## TiNi2 (Fd-3m), +0.8% uniaxial strain along [001]
PET-OMAD-S (machine-learned potential) results
remark: without LO-TO splitting
highest-frequency Γ mode without LO–TO splitting: 414 1/cm

## Al<sub>3</sub>Ru<sub>2</sub>Ni (P-3m1)
M11-L results
near-Fermi-level density of states (DOS, window half-width ≈ 0.2 eV): 0.223 states/eV per atom

## ZnTi<sub>3</sub>N (Pm-3m)
HISS+SOC results
calculated energy band gap: 0.00 eV

## TiZr<sub>2</sub>HfO<sub>8</sub> (I-42m), +2% isotropic strain within the (001) plane
SevenNet-l3i5 (machine-learned potential) results
average volume per atom: 11.6 Å³/atom

## ZrSc<sub>2</sub>Al (P4/mmm)
r2SCAN meta-GGA results
ΔE<sub>f</sub>: -0.27 eV/atom

## Pb<sub>3</sub>SeTe<sub>2</sub> (Immm)
DD-PBE0 results
calculated minimum direct band gap: 0.739 eV

## vanadium(IV) sulfide (R-3m), -1.6% isotropic strain within the (0001) plane
r2SCAN+D3(BJ) results
near-Fermi-level density of states (DOS, window half-width ≈ 0.2 eV): 0.676 states/eV per atom
average Fermi velocity: 3.317 10⁵ m/s
elastic strain energy: 30.09 meV per atom
direction-averaged in-plane stress σ<sub>ip</sub> (positive for tension): -3.436 GPa

## Zn<sub>3</sub>Be<sub>3</sub>S<sub>4</sub>Te<sub>2</sub> (P3m1)
r2SCAN meta-GGA results
directionally averaged hole effective mass (harmonic mean): 0.372 m₀

## C3BrN (P21/m)
DFT-LDA results
remark: doubtful: it relaxed to a cell whose proportions differ from the given one's by over 8%
lowest q = 0 optical phonon frequency ν<sub>opt</sub> (minus sign if imaginary): 44.77 1/cm

## InGa3BNP4 (Cm)
HSE06 hybrid DFT results
alloy formation enthalpy from the Cm parent compounds Ga<sub>4</sub>BNP<sub>4</sub> and In<sub>4</sub>BNP<sub>4</sub>: 16.24 meV per atom

## HfZr3V4Ge4 (I4mm)
DFT (PBEsol) results
near-Fermi-level density of states (DOS, window half-width ≈ 0.4 eV): 0.490 states/eV per atom

## LHO (C2/m)
r2SCAN+D3(BJ)-ATM results
static dielectric constant ε<sub>0</sub>: 11.0
experimental value: La2Hf2O7 (phase not stated): static permittivity = 22 (298 K, 25 nm epitaxial film on Si(001), high frequency, approximate, C-V accumulation capacitance)

## AgSn2 (Fm-3m), +1.6% biaxial strain in the (111) plane
HSEsol results
remark: doubtful
elastic strain energy: 0.245 meV per atom

## SnIrSe<sub>4</sub> (C2/m)
r2SCAN+D3(BJ) results
remark: without LO-TO splitting
highest-frequency Γ mode without LO–TO splitting: 219 1/cm

## YInGe2O7 (C2)
AM05 results
directionally averaged hole effective mass (harmonic mean): 1.427 m₀

## GaAuZr<sub>4</sub>N<sub>2</sub> (P-6m2)
r2SCAN meta-GGA results
ρ<sub>ab</sub> (phonon-limited, 300 K): 30.34 μΩ·cm
ρ<sub>c</sub> (phonon-limited, 300 K): 104.0 μΩ·cm
electron-phonon coupling constant λ: 0.460
electron MFP at 300 K: 5.282 nm

## ZnAg<sub>2</sub>Ca<sub>3</sub> (Cmmm)
HSE06 hybrid DFT results
calculated energy band gap: 0.00 eV

## SrPdZnAl2 (I4mm)
PET-OMat-S (machine-learned potential) results
ΔE<sub>f</sub>: -0.51 eV/atom

## BiAlScLiO<sub>6</sub> (R3)
WC results
average electron effective mass: 0.38 m₀

## CaSrI<sub>4</sub> (Cmmm)
r2SCAN meta-GGA results
ΔE<sub>f</sub>: -2.04 eV/atom

## PtZr<sub>3</sub> (Pm-3n)
SCAN+rVV10 results
ΔE<sub>f</sub>: -0.75 eV/atom

## Zn3SnS4 (P4/mmm)
DFT (PBEsol) results
lowest q = 0 optical phonon frequency ν<sub>opt</sub> (minus sign if imaginary): -89.74 1/cm

## AlTlCu<sub>2</sub>SeS<sub>3</sub> (P1)
r2SCAN meta-GGA results
ΔE<sub>f</sub>: -0.61 eV/atom

## CuCo5 (P-62m)
DFT (PBEsol) results
C<sub>13</sub>: 130.4 GPa
C<sub>33</sub>: 436.8 GPa
C<sub>44</sub>: 97.78 GPa
largest local spin magnetic moment μ<sub>spin</sub>: 1.638 μ_B
ν<sub>H</sub>: 0.293
v<sub>L</sub> (polycrystal): 6.335 km/s

## Cs2Na2HfTe4 (C222)
HISS results
calculated energy band gap: 3.09 eV

## SnPtS4 (P3m1), 1 + 1 superlattice
PET-MAD-S 1.6+D3(BJ) (machine-learned potential) results
bulk modulus: 48 GPa

## GaTlCu<sub>2</sub>Se<sub>4</sub> (I-42m)
r2SCAN meta-GGA results
ΔE<sub>f</sub>: -0.43 eV/atom

## Mg<sub>3</sub>Sr<sub>2</sub>O<sub>5</sub> (Immm)
HSE06 hybrid DFT results
remark: doubtful
directionally averaged hole effective mass (harmonic mean): 0.873 m₀

## In<sub>2</sub>B<sub>5</sub>N<sub>6</sub>P (R3m)
DFT (PBEsol) results
average volume per atom: 9.1 Å³/atom

## HgCdMg<sub>2</sub>SSe<sub>3</sub> (Amm2)
MACE-MPA-0 (machine-learned potential) results
bulk modulus: 43 GPa

## Zn<sub>2</sub>HgCdTeSe<sub>3</sub> (Cm)
MACE-MPA-0+D3(BJ) (machine-learned potential) results
average volume per atom: 27.3 Å³/atom

## TiZrHfSe<sub>6</sub> (P312), under 2 GPa
r2SCAN+SOC results
near-Fermi-level density of states (DOS, window half-width ≈ 0.2 eV): 0.109 states/eV per atom